Computed values

TaPd$_2$Zn intermetallic, slab cut parallel to the (110) plane, about 8 Å thick, with Pt for the outermost Pd by r2SCAN => work function 4.8 eV